DFT results

Within RPBE, a single tin adatom at a close-packed step of Au(100) (remark: the same calculation in r2SCAN+rVV10 missed its lab check on barriers) is found to have a hopping barrier on the upper terrace of 0.648 eV, a hopping barrier along the step's foot of 0.335 eV, a barrier for descending the step by a hop, from its upper edge of 0.762 eV, a Ehrlich-Schwoebel barrier by a hop (descent saddle less terrace saddle) of 0.094 eV, a barrier for descending the step by exchange, from its upper edge of 0.500 eV and a Ehrlich-Schwoebel barrier by exchange (descent saddle less terrace saddle) of -0.168 eV.

Within GGA-PBEsol, one adsorbed indium atom at a step with a triangular microfacet (B type) on the (111) surface of silver (remark: the same calculation in r2SCAN+rVV10 missed its lab check on barriers) is found to have a hopping barrier on the upper terrace of 0.049 eV, a hopping barrier along the step's foot of 0.273 eV, a barrier for descending the step by a hop, from its upper edge of 0.327 eV, a Ehrlich-Schwoebel barrier by a hop (descent saddle less terrace saddle) of 0.271 eV, a barrier for descending the step by exchange, from its upper edge of 0.108 eV and a Ehrlich-Schwoebel barrier by exchange (descent saddle less terrace saddle) of 0.052 eV.

a single Mo adatom at a B step (with a triangular microfacet) of Mg(0001) was studied in r2SCAN+rVV10 (remark: this method missed its lab check on barriers; the adatom is metastable, as it's lower once it enters or rearranges the surface; functionals disagree on its spin), where its hopping barrier on the upper terrace equals 0.028 eV, its hopping barrier along the step's foot equals 0.165 eV, its barrier for descending the step by a hop, from its upper edge equals 0.486 eV, its Ehrlich-Schwoebel barrier by a hop (descent saddle less terrace saddle) equals 0.359 eV, its barrier for descending the step by exchange, from its upper edge equals 0.022 eV and its Ehrlich-Schwoebel barrier by exchange (descent saddle less terrace saddle) equals -0.105 eV.

a single Al adatom at a B step (with a triangular microfacet) of Hf(0001) was studied in r2SCAN+rVV10 (remark: this method missed its lab check on barriers; the slab's magnetism may be an artefact), where its hopping barrier on the upper terrace equals 0.279 eV, its hopping barrier along the step's foot equals 0.518 eV, its barrier for descending the step by a hop, from its upper edge equals 1.005 eV, its Ehrlich-Schwoebel barrier by a hop (descent saddle less terrace saddle) equals 0.767 eV, its barrier for descending the step by exchange, from its upper edge equals 0.214 eV and its Ehrlich-Schwoebel barrier by exchange (descent saddle less terrace saddle) equals -0.023 eV.

one adsorbed palladium atom at a step with a triangular microfacet (B type) on the (111) surface of rhodium was studied in GGA-PBEsol (remark: the same calculation in r2SCAN+rVV10 missed its lab check on barriers), where its hopping barrier on the upper terrace equals 0.148 eV, its hopping barrier along the step's foot equals 0.625 eV, its barrier for descending the step by a hop, from its upper edge equals 0.616 eV, its Ehrlich-Schwoebel barrier by a hop (descent saddle less terrace saddle) equals 0.492 eV, its barrier for descending the step by exchange, from its upper edge equals 0.657 eV and its Ehrlich-Schwoebel barrier by exchange (descent saddle less terrace saddle) equals 0.532 eV.

Within RPBE, a lone Ta adatom at a square-microfaceted A step on Re(0001) (remark: the same calculation in r2SCAN+rVV10 missed its lab check on barriers) is found to have a hopping barrier on the upper terrace of 0.321 eV, a hopping barrier along the step's foot of 0.593 eV, a barrier for descending the step by a hop, from its upper edge of 1.039 eV, a Ehrlich-Schwoebel barrier by a hop (descent saddle less terrace saddle) of 0.905 eV, a barrier for descending the step by exchange, from its upper edge of 0.640 eV and a Ehrlich-Schwoebel barrier by exchange (descent saddle less terrace saddle) of 0.506 eV.

Within RPBE, one adsorbed tin atom at a step with a triangular microfacet (B type) on the (111) surface of copper (remark: the same calculation in r2SCAN+rVV10 missed its lab check on barriers) is found to have a hopping barrier on the upper terrace of 0.037 eV, a hopping barrier along the step's foot of 0.250 eV, a barrier for descending the step by a hop, from its upper edge of 0.492 eV, a Ehrlich-Schwoebel barrier by a hop (descent saddle less terrace saddle) of 0.439 eV, a barrier for descending the step by exchange, from its upper edge of 0.077 eV and a Ehrlich-Schwoebel barrier by exchange (descent saddle less terrace saddle) of 0.024 eV.

one adsorbed hafnium atom at a step with a triangular microfacet (B type) on the (0001) surface of ruthenium was studied in GGA-PBEsol (remark: the same calculation in r2SCAN+rVV10 missed its lab check on barriers; the search for paths was incomplete; a saddle lies slightly off the traced path), where its hopping barrier on the upper terrace equals 0.375 eV, its hopping barrier along the step's foot equals 0.387 eV, its barrier for descending the step by a hop, from its upper edge equals 1.076 eV, its Ehrlich-Schwoebel barrier by a hop (descent saddle less terrace saddle) equals 0.925 eV, its barrier for descending the step by exchange, from its upper edge equals 0.741 eV and its Ehrlich-Schwoebel barrier by exchange (descent saddle less terrace saddle) equals 0.590 eV.